noncrystalline SiO₂ with a mixed termination of Me3SiO (2.1 per nm²) and OH (2.1 per nm²), etch step (*O)3Si(OSi(CH3)3) + HF(g) + HF(g) → (*O)2SiF(OSi(CH3)3) + *OH + HF(g) (HF breaking the Si-O back bond, with a second HF as the proton's relay), initial d(Si-O) = 1.60, 1.60, 1.66, 1.66 Å at the reacting Si, 1.66 Å bond broken, cell area 1.45 nm² by transition-state theory on r2SCAN+rVV10 (remark: this method missed its lab check on barriers; one patch of a glass that a learned potential made; one site of one small amorphous model; the reference surface relaxed to a lower form) => log10 of the forward rate constant (s⁻¹) at 25 °C, starting from the adsorbed reactant -1.1, log10 of the forward rate constant (s⁻¹) at 250 °C, starting from the adsorbed reactant 4.0, log10 of the forward rate constant (s⁻¹) at 600 °C, starting from the adsorbed reactant 6.7